First-principles data

ωB97X-D3(BJ) predicts that the gas-phase silylation TaCp(CO)4 + SiH4 → Ta(SiH3)(CO)4 + CpH has an internuclear separation of the reacting Ta–C bond in the first reactant of 2.39 angstrom, a Ta-C Mayer BO (reacting bond, reactant 1) of 1.89, a q_Hirshfeld(Ta) in the first reactant of 0.17 e, a reacting H-Si bond distance in reactant 2 of 1.48 angstrom and a MBO of the reacting H–Si bond in reactant 2 of 0.96.

ωB97X-D3(BJ) predicts that the reactant complex of the gas-phase protolysis Ta(CH3)2Cl2I + HI → Ta(CH3)Cl2I2 + CH4 (singlet) has a length of the Ta–C bond that is cleaved in the reaction of 2.13 angstrom, a Mayer bond order of the Ta–C bond broken in the reaction of 1.13, a length of the H–I bond that is cleaved in the reaction of 1.61 angstrom, a Mayer bond order of the H–I bond broken in the reaction of 0.96, a d(Ta–I) for the bond formed by the reaction of 4.76 angstrom and a MBO of the Ta–I bond that forms in the reaction of 0.03.

ωB97X-D3(BJ) gives the pre-reaction adduct in the vapor-phase ligand substitution Ta(CH3)3Cl2 + SiH3N(CH3)2 → Ta(N(CH3)2)(CH3)2Cl2 + SiH3CH3 (singlet state) a length of the Ta–C bond that is cleaved in the reaction of 2.16 angstrom, a Mayer bond order of the Ta–C bond broken in the reaction of 1.11, a length of the Si–N bond that is cleaved in the reaction of 1.78 angstrom, a Mayer bond order of the Si–N bond broken in the reaction of 0.92, a d(Ta–N) for the bond formed by the reaction of 2.66 angstrom and a MBO of the Ta–N bond that forms in the reaction of 0.22.

ωB97X-D3(BJ) gives the transition state of the gas-phase ligand exchange TaCp(CO)4 + AlH3 → TaH(CO)4 + AlH2Cp (step 1 of the 2-step singlet mechanism) a length of the Ta–C bond that is cleaved in the reaction of 2.49 angstrom, a Mayer bond order of the Ta–C bond broken in the reaction of 1.26, a length of the Al–H bond that is cleaved in the reaction of 1.63 angstrom, a Mayer bond order of the Al–H bond broken in the reaction of 0.69, a d(Ta–H) for the bond formed by the reaction of 2.19 angstrom and a MBO of the Ta–H bond that forms in the reaction of 0.18.